DFT results

Formula; Symmetry; Case; Functional; Remark; Result
the gas-phase ion-pair formation e⁻ + TaF5(NH3) → TaF4(NH3)⁺ + F⁻ + e⁻; -; -; ωB97M-V//ωB97X-D3(BJ); not checked against measurements; thermochemical onset at 0 K 9.43 eV
reaction SnFBr(g) + e⁻ → SnBr⁻(g) + F(g); -; -; B2GP-PLYP-D3(BJ)//ωB97X-D3(BJ); not checked against measurements; thermochemical onset at 0 K 3.65 eV
m-HfO2(-111), clean surface; -; etch step CF3I(g) → CF3 (on 1 Hf and 1 O) + I (on 2 Hf) (CF3I breaking its C-I bond), lateral cell area of 1.31 nm²; ωB97M-V//r2SCAN+rVV10; not checked against measurements; "E_a from the adsorbed state 2.23 eV; transition state energy with respect to the separated reactants 1.50 eV; transition-state energy relative to the final state, E_TS − E_FS 4.70 eV; effective activation energy E_a,eff (largest uphill climb from any state to a later one) 2.23 eV"
natively oxidised tungsten (modelled by amorphous WO3 with 4.1 OH per square nanometre) against amorphous SiO2 with 4.1 OH per square nanometre; -; initial uptake of Hf(NO3)4 with no inhibitor, p_precursor = 10 Pa; transition-state theory on ωB97M-V//r2SCAN+rVV10 (no better than guessing on published processes); "r2SCAN+rVV10 missed its lab check on sticking probabilities; first steps on ideal surfaces, not a film's selectivity; one patch of a glass that a learned potential made; the slab has a lower form; this approach missed its lab check on selectivity; uptake on oxidised W may be too high"; "log₁₀ of the uptake-rate ratio of oxidized W to SiO2 at 250 °C 2.0; log₁₀ of the uptake-rate ratio of oxidized W to SiO2 at 350 °C 2.7"
amorphous InGaZnO_x (In/Ga/Zn molar ratio 3/1/1); -; "Zn atom (bonded to 4 O; 3.96 Å from the defect) at interstitial H (charge -1; as H on metal; nearest metals Zn at 1.6 Å, Zn at 1.7 Å, In at 2.6 Å, In at 2.7 Å and In at 3.5 Å)"; r2SCAN; "not checked against measurements; a learned potential made the glass; usually not the lowest form at this charge; includes a lasting rearrangement of the glass; without the cell's charged background, about 0.2 eV higher per unit of positive charge; with the core hole its sign may differ"; "initial-state contribution to the Zn 1s binding energy shift from the average over Zn atoms in the defect-free film -0.07 eV; defect-induced initial-state shift in the Zn 1s binding energy of the same atom -0.23 eV"
Pt3Y5; P63/mcm; crystal structure from r2SCAN; HSE06; -; "ballistic-limit conductance per cross-sectional area, current crossing the (0001) plane 0.516 ×10¹⁵ S/m²; ballistic-limit conductance per cross-sectional area, current crossing the (10-10) plane 0.287 ×10¹⁵ S/m²; ballistic-limit conductance per cross-sectional area, current crossing the (11-20) plane 0.285 ×10¹⁵ S/m²; ballistic-limit conductance per cross-sectional area, current crossing the (10-11) plane 0.434 ×10¹⁵ S/m²"
NiSi; Pnma; migration of the helium interstitial, He displaces a lattice Si atom and takes its site en route, slowest direction [100]; r2SCAN + harmonic transition-state theory; "not checked against measurements; most of the impurity would be trapped at vacancies, so a measured diffusivity would be lower"; "log₁₀[D(100 °C)/(m² s⁻¹)] -19.5; log₁₀[D(400 °C)/(m² s⁻¹)] -13.5; log₁₀[D(800 °C)/(m² s⁻¹)] -10.7; Arrhenius activation energy E_a of diffusion at 400 °C 1.00 eV; log10 D_0 (D_0 in m²/s, T = 400 °C) -6.0"
SiI3CH3/MoSi2(10-11) (hexagonal phase, Si termination); -; -; detailed balance with unit sticking on r2SCAN+rVV10//rev-vdW-DF2; the same calculation in rev-vdW-DF2 missed its lab check on binding energies; "log10(k_d/s⁻¹) for desorption at 200 °C 10.4; log10(k_d/s⁻¹) for desorption at 300 °C 11.6; log10(k_d/s⁻¹) for desorption at 400 °C 12.4"
alpha-quartz SiO2; P3221; interstitial fluorine atom, charge -1, C1 symmetry, atom: the defect's F, with 1 Si as neighbours; r2SCAN; -; "largest eigenvalue of the on-site force-constant matrix (all other atoms held fixed) 20.0 eV/Å²; on-site IFC (intermediate axis, other atoms fixed) 8.72 eV/Å²; on-site force constant along the softest direction (all other atoms fixed) 5.74 eV/Å²"
[Al(NH2OH)(OH)(H2O)4]²⁺ dissolved in water; -; "octahedral, singlet, ligand bound by 1 O on N, protonated at amine N; ligand, in any protonation state: hydroxylamine"; B3LYP-D4/C-PCM with no outer waters; -; "d(O–H) of the most positively charged hydrogen 0.972 Å; zero-point energy (ZPE) 417.3 kJ/mol; Al coordination number 6"
amorphous In-Ga oxide (In:Ga = 1:1); -; "O atom (bonded to 1 In and 2 Ga; 3.44 Å from the defect) at interstitial H (charge -1; as a hydroxyl; nearest metals Ga at 2.5 Å, In at 2.7 Å, Ga at 2.8 Å, In at 3.1 Å and Ga at 3.3 Å)"; r2SCAN; "such values missed their lab check; a learned potential made the glass; it may ionize in a larger cell; metals trap two of the electrons, and in HSE06 such forms are almost never as stable as charge +1; includes a lasting rearrangement of the glass"; "¹⁷O quadrupolar coupling constant C_Q 4.89 MHz; quadrupole asymmetry parameter η 0.38"
AlN (wurtzite), Ca content 8.33% and Ti content 8.33% of cation sites; -; zero stress, one Al40Ca4Ti4N48 special quasirandom structure (SQS); HSE06; -; "clamped static relative permittivity perpendicular to the c axis 8.88; c-axis static dielectric constant, strain-clamped 11.26"
amorphous InGaZnO_x (In/Ga/Zn molar ratio 5/1/6); -; "O atom (bonded to 3 In; to 2 In and 1 Zn without the defect; 1.52 Å from the defect) at interstitial H (charge -1; as a hydroxyl; nearest metals Zn at 2.3 Å, In at 2.6 Å, In at 2.8 Å, Zn at 2.9 Å and In at 2.9 Å)"; HSE06 on r2SCAN geometries; "such values missed their lab check; a learned potential made the glass; it may ionize in a larger cell; metals trap two of the electrons, and in HSE06 such forms are almost never as stable as charge +1"; ¹⁷O quadrupolar coupling constant C_Q -3.11 MHz
PtSi; Pnma; freestanding [100]-oriented nanowire, 0.74 nm in diameter,, Pt8Si8 per period, 16 atoms in total; r2SCAN; partly reconstructed from the ideal cut; N(E_F) (with broadening, E_F within the gap) 0.116 states/(eV atom)
Cl at the Σ3 (111)[1-10] symmetric tilt grain boundary in bcc Mo; -; Mo-site substitution, solute areal density 5.82 nm⁻²; LAK + Landauer transport; "the same calculation in r2SCAN missed its lab check on pure metals' clean boundaries; the solute changed the boundary's structure; may not be converged"; "ΔRA relative to the clean boundary 0.579 fΩ m²; areal resistance 1.39 fΩ m²; mean electron reflection probability 61.7 %; Landauer conductance per unit area 0.4450 ×10¹⁵ S/m²"
cubic GaAs; -; gallium-site platinum; DD-RSH-CAM; -; "nearest-neighbour Pt–As distance, charge state -2 2.39 Å; Δr(Pt) from the lattice site, q = -2 0.08 Å"